Simulation summary

With DD-r²SCAN, we obtain for the O-Si pair (O_i–Si_C) in 4H-SiC (space group P63mc) (lowest formation energy configuration for each q) (remark: its two charges lie on unlike sites or axes; not checked against measurements) an E(2−/0) - E_VBM of 2.92 eV, a pressure dependence of the (0/-2) level above EV, d(ET − EV)/dP of 6 meV/GPa and a pressure coefficient of the (0/-2) transition level relative to the conduction band, as depth below the CBM of -3 meV/GPa. Calculations on the N interstitial in rhombohedral BaTiO3 with r²SCAN with HSE06 band edges (remark: a lower state may be missing; the host's gap is unsure) yield an E(2+/3+) - E_VBM of 1.45 eV, an E_CBM - E(2+/3+) of 2.51 eV, an E(0/2+) - E_VBM of 1.84 eV, an E_CBM - E(0/2+) of 2.12 eV, an acceptor ionization energy (1−/0) of 2.63 eV and an E_CBM - E(1−/0) of 1.33 eV. With rev-vdW-DF2, we obtain for an adsorbed In adatom on a free-standing pentagonal PdSe2 sheet one layer thick (remark: such values missed their lab check) an E(0/1+) - E_VBM of 0.73 eV, a donor ionization energy (0/1+) of 0.66 eV, an absolute (+1/0) transition level (vacuum level = 0) of -4.87 eV, an acceptor ionization energy (1−/0) of 1.28 eV, an E_CBM - E(1−/0) of 0.11 eV and an absolute (0/-1) transition level (vacuum level = 0) of -4.32 eV. Calculations on Pd on Mg's site in MgZnSe2 (space group P-4m2) (an ordered alloy) with DD-RSH-CAM (remark: less sure for a partly filled d or f shell) yield an E(0/1+) - E_VBM of 0.81 eV, a donor ionization energy (0/1+) of 2.94 eV, an acceptor ionization energy (1−/0) of 1.92 eV and an E_CBM - E(1−/0) of 1.83 eV. Calculations on a substitutional Bi impurity at the Al site in cubic Al3 In1 P4 (space group P-43m) (alloy with an ordered atomic arrangement) with DD-RSH-CAM (remark: spin-orbit coupling matters here, and is left out) yield an E(1+/2+) - E_VBM of 0.74 eV, an E_CBM - E(1+/2+) of 1.81 eV, an E(0/1+) - E_VBM of 1.28 eV and a donor ionization energy (0/1+) of 1.27 eV. With r2SCAN, we obtain for the H-F pair (H_i–F_O) in Hf1 O4 Zr1 (space group Pc) (O site, 1 Hf + 2 Zr neighbours at a mean 2.11 Å, net moment 1 μB at charge +1 and 0 μB at charge 0, metastable form at charge 0) (remark: one charge is never the lowest (negative U); this method missed its lab check) an E(0/1+) - E_VBM of 4.33 eV and a donor ionization energy (0/1+) of 0.14 eV. With DD-r²SCAN, we obtain for the Te-Te pair (Te_Si–Te_Si) in diamond cubic Si (total magnetic moment 0 μB for q = +2 and 1 μB for q = +1) (remark: it has rearranged away from the named sites) an E(1+/2+) - E_VBM of 0.75 eV and an E_CBM - E(1+/2+) of 0.40 eV. Calculations on the C-Al pair (C_Si–Al_Si) in α-quartz SiO2 (lowest formation energy configuration for each q) with r2SCAN (remark: not checked against measurements) yield an acceptor ionization energy (1−/0) of 1.27 eV, a pressure dependence of the (0/-1) level above EV, d(ET − EV)/dP of -103 meV/GPa and a pressure coefficient of the (0/-1) transition level relative to the conduction band, as depth below the CBM of 196 meV/GPa. With HSE06 on r²SCAN geometries, we obtain for interstitial Al in amorphous Ge2As3Se5 (ground-state site in each structural model, averaged over models) (remark: not checked against measurements; a learned potential made the glass; the guest binds to a flaw of the glass in some cells; a charge between them is left out, as it didn't stay on the guest) an E(1+/3+) - E_VBM of 0.08 eV. Calculations on Mo-site Ag in free-standing 2H-MoSe2 single layer with dielectric-dependent range-separated hybrid r²SCAN (remark: such values missed their lab check) yield an E(0/1+) - E_VBM of 0.54 eV, a donor ionization energy (0/1+) of 1.90 eV, an absolute (+1/0) transition level (vacuum level = 0) of -5.45 eV, an acceptor ionization energy (1−/0) of 1.57 eV, an E_CBM - E(1−/0) of 0.86 eV and an absolute (0/-1) transition level (vacuum level = 0) of -4.41 eV. Calculations on Ga on Zn's site next to N on O's site in wurtzite ZnO (space group P63mc) (in its lowest form at each charge) with DD-r²SCAN (remark: not checked against measurements) yield an E(0/1+) - E_VBM of 1.08 eV, a pressure dependence of the (+1/0) level above EV, d(ET − EV)/dP of -17 meV/GPa and a pressure coefficient of the (+1/0) transition level relative to the conduction band, as depth below the CBM of 32 meV/GPa. Calculations on S on O's site next to a vacancy of Ga in beta-Ga2O3 (space group C2/m) (on the Ga site with 4 O neighbours at a mean 1.84 Å and the O site with 3 Ga neighbours at a mean 1.91 Å, net spin 1 μB at charge -2 and 0 μB at charge -3) with HISS (remark: one charge is never the lowest (negative U); this method missed its lab check) yield an E(3−/2−) - E_VBM of 3.63 eV and an E_CBM - E(3−/2−) of 1.76 eV. With G₀W₀@r²SCAN + r²SCAN+rVV10 relaxation energies, we obtain for the Au interstitial in γ-InSe (space group R3m) (remark: a lower state may be missing; spin-orbit coupling matters here, and is left out; less sure for a partly filled d or f shell; a charge may not be stable; not converged with the cell's size; not checked against measurements) an acceptor ionization energy (1−/0) of 1.17 eV. Calculations on a substitutional Re impurity at the Cd site in sphalerite-type CdTe with HSE06 (remark: spin-orbit coupling matters here, and is left out; less sure for a partly filled d or f shell) yield an E(0/1+) - E_VBM of 0.82 eV and a donor ionization energy (0/1+) of 0.76 eV. Calculations on a substitutional Ga impurity at the La site in A-type La2O3 with HSE06 (remark: r2SCAN misplaces the host's 4f levels; the host's gap may be too narrow) yield an E(2−/0) - E_VBM of 4.04 eV and an E_CBM - E(2−/0) of 1.19 eV. With DD-RSH-CAM, we obtain for a substitutional Si impurity at the Ga site in tetragonal Al1 Ga1 Sb2 (space group P-4m2) (alloy with an ordered atomic arrangement) (remark: spin-orbit coupling matters here, and is left out; a less sure level; this method missed its lab check) an E(0/1+) - E_VBM of 1.01 eV and a donor ionization energy (0/1+) of 0.15 eV. With DD-r²SCAN, we obtain for the N-Hf pair (N_i–Hf_Al) in wurtzite AlN (space group P63mc) (lowest formation energy configuration for each q) (remark: not checked against measurements) an E(0/1+) - E_VBM of 2.35 eV, a pressure dependence of the (+1/0) level above EV, d(ET − EV)/dP of -4 meV/GPa and a pressure coefficient of the (+1/0) transition level relative to the conduction band, as depth below the CBM of 48 meV/GPa. Calculations on the N-Sc pair (N_i–Sc_Ga) in wurtzite GaN (space group P63mc) (lowest formation energy configuration for each q) with HSE06 (remark: not checked against measurements) yield an E(0/1+) - E_VBM of 1.39 eV, a pressure dependence of the (+1/0) level above EV, d(ET − EV)/dP of -10 meV/GPa and a pressure coefficient of the (+1/0) transition level relative to the conduction band, as depth below the CBM of 48 meV/GPa. With DD-r²SCAN, we obtain for Au on Si's site in zinc-blende SiGe (space group F-43m) (an ordered alloy, net spin 0 μB at charge -1 and 1 μB at charge -2) (remark: the spin is unsure; the same atoms are lower as another defect) an E(2−/1−) - E_VBM of 0.94 eV and an E_CBM - E(2−/1−) of 0.16 eV. With dielectric-dependent range-separated hybrid r²SCAN, we obtain for a Ge_SnV_S defect pair in a free-standing 1T-SnS2 monolayer (remark: a charge is only barely stable; such values missed their lab check) an E(2−/1−) - E_VBM of 3.47 eV, an E_CBM - E(2−/1−) of 0.11 eV and an absolute (-1/-2) transition level (vacuum level = 0) of -4.55 eV. With HSE06, we obtain for the Ru interstitial in cubic Al1 As8 Ga7 (space group F-43m) (alloy with an ordered atomic arrangement) (remark: a lower state may be missing; spin-orbit coupling matters here, and is left out; less sure for a partly filled d or f shell; a charge may not be stable; this method missed its lab check) an E(1+/2+) - E_VBM of 0.22 eV and an E_CBM - E(1+/2+) of 1.27 eV. With DD-RSH-CAM, we obtain for a substitutional Nb impurity at the Zn site in zinc-blende ZnS (remark: less sure for a partly filled d or f shell) an E(2+/3+) - E_VBM of 0.50 eV, an E_CBM - E(2+/3+) of 3.59 eV, an E(1+/2+) - E_VBM of 1.04 eV, an E_CBM - E(1+/2+) of 3.05 eV, an E(0/1+) - E_VBM of 3.14 eV and a donor ionization energy (0/1+) of 0.95 eV. With r2SCAN, we obtain for a substitutional Tc impurity at the Zr site in m-ZrO2 (total magnetic moment 3 μB for q = 0 and 2 μB for q = -1) (remark: this method missed its lab check) an acceptor ionization energy (1−/0) of 3.34 eV and an E_CBM - E(1−/0) of 0.81 eV. Calculations on a substitutional Ba impurity at the Al site in cubic Al3 As4 In1 (space group P-43m) (alloy with an ordered atomic arrangement) with HSE06 (remark: not checked against measurements) yield an E(0/1+) - E_VBM of 0.23 eV, a donor ionization energy (0/1+) of 1.92 eV, an acceptor ionization energy (1−/0) of 0.80 eV and an E_CBM - E(1−/0) of 1.35 eV.